[LDA (VWN)] Co2NiAg (I4/mmm, #139): density of electronic states g(E) within roughly 0.2 eV on either side of the Fermi level = 1.338 states/eV per atom, average Fermi velocity = 2.501 10⁵ m/s, spin polarization near the Fermi level = -77.00 %, highest spin moment of any atom = 1.683 μ_B
[DFT-PBE] Au2Te2S, sheet: density of electronic states g(E) within roughly 0.2 eV on either side of the Fermi level = 0.591 states/eV per atom
[PBE+D3(BJ)] As (Cmce), at 2 GPa: density of electronic states g(E) within roughly 0.2 eV on either side of the Fermi level = 0.110 states/eV per atom
[AM05] SrLa (R-3m): density of electronic states g(E) within roughly 0.2 eV on either side of the Fermi level = 1.683 states/eV per atom, average Fermi velocity = 2.615 10⁵ m/s, GH = 10.59 GPa, Hill Young's modulus EH = 27.34 GPa, ΔE relative to Cmmm = -11.32 meV/atom, νH = 0.290
[DFT-r2SCAN] GdPd2P2 (I4/mmm, #139) (remark: doubtful): density of electronic states g(E) within roughly 0.2 eV on either side of the Fermi level = 0.262 states/eV per atom, spin polarization near the Fermi level = -2.72 %
[WC] Ge2Ga2Se5 (P-3m1, #164): density of electronic states g(E) within roughly 0.2 eV on either side of the Fermi level = 0.185 states/eV per atom
[DFT-PBEsol] VFe3N (P4/mmm, #123) (remark: doubtful): density of electronic states g(E) within roughly 0.2 eV on either side of the Fermi level = 0.954 states/eV per atom, spin polarization near the Fermi level = -8.36 %, highest spin moment of any atom = 2.228 μ_B
[revPBE] Nb3Al (Pm-3n), on the lattice of Nb3Pb (remark: doubtful: the average over energy may be far from the value at the Fermi level itself, and can even change the other way): density of electronic states g(E) within roughly 0.2 eV on either side of the Fermi level = 1.782 states/eV per atom
[DFT-r2SCAN] La2MnSnO6 (Fm-3m, #225), at 10 GPa (remark: doubtful): density of electronic states g(E) within roughly 0.2 eV on either side of the Fermi level = 0.264 states/eV per atom, spin polarization near the Fermi level = 41.81 %
[DFT-r2SCAN] CeRu2Si2 (I4/mmm, #139), (001) in-plane biaxial strain of -1.5%, no out-of-plane cell relaxation: density of electronic states g(E) within roughly 0.2 eV on either side of the Fermi level = 1.036 states/eV per atom, strain-induced change in total energy = 10.76 meV/atom, average in-plane stress (tensile positive) = -6.685 GPa
[rSCAN] Pd3PtGe2Si2 (Pm, #6): density of electronic states g(E) within roughly 0.2 eV on either side of the Fermi level = 0.284 states/eV per atom
[SCAN] RuPt (P-6m2, #187), at 4 GPa: density of electronic states g(E) within roughly 0.2 eV on either side of the Fermi level = 1.295 states/eV per atom, average Fermi velocity = 3.781 10⁵ m/s
[DFT-PBEsol] GdPt4In (F-43m, #216), (001) in-plane biaxial strain of +1.5%, no out-of-plane cell relaxation: density of electronic states g(E) within roughly 0.2 eV on either side of the Fermi level = 0.573 states/eV per atom, spin polarization near the Fermi level = -1.64 %, highest spin moment of any atom = 6.919 μ_B, strain-induced change in total energy = 9.539 meV/atom, average in-plane stress (tensile positive) = 5.415 GPa
[DFT (LDA)] ordered NiGe0.25Si0.75 (R3, #146), (0001) biaxial strain, ε = -3.6%: density of electronic states g(E) within roughly 0.2 eV on either side of the Fermi level = 0.427 states/eV per atom, strain-induced change in total energy = 26.44 meV/atom, average in-plane stress (tensile positive) = -10.28 GPa
[LAK] Sr2TaSnO6 (P4/mmm, #123) (remark: doubtful): density of electronic states g(E) within roughly 0.2 eV on either side of the Fermi level = 0.118 states/eV per atom
[optB88-vdW] Fe4STe3 (Pmm2): density of electronic states g(E) within roughly 0.2 eV on either side of the Fermi level = 0.734 states/eV per atom, spin polarization near the Fermi level = -14.16 %, highest spin moment of any atom = 1.980 μ_B